Computed values

KScO2 in No. 166, (11-20)-oriented surface, film thickness 6.4 Å by SevenNet-l3i5 (machine-learned potential) → γ_surf 0.8 J m⁻²
TiGeSi in Fdd2, (100) surface, 4.9 Å film by DFT (PBEsol) → γ_surf 1.4 J m⁻²
titanium monosilicide in No. 65, (100)-oriented surface, film thickness 3.6 Å by DFT (PBE) → γ_surf 1.6 J m⁻²
calcium metavanadate in No. 12, (010)-oriented surface, film thickness 7.3 Å by DFT (PBE) → γ_surf 0.4 J m⁻²
AuAg in No. 187, (11-20)-oriented surface, film thickness 5.8 Å by EAM (force field) → γ_surf 1.1 J m⁻²
CaZnF4 in I41/a, (001) surface, 11.0 Å film by DFT (r2SCAN) → γ_surf 0.6 J m⁻²
europium monoxide in No. 225, (110)-oriented surface, film thickness 7.0 Å by DFT (r2SCAN) (remark: doubtful: it includes the strain energy of another functional's geometry) → γ_surf 1.1 J m⁻²
TiNbAlC in No. 186, (11-20)-oriented surface, film thickness 6.2 Å by DFT (PBE) → γ_surf 2.5 J m⁻²